Simulation summary

HSE06 gives K3Na6As2P in Immm (remark: doubtful: it includes the strain energy of another functional's geometry) an energy of mixing from KNa2P and KNa2As in the Fm-3m structure of 1.228 meV/atom.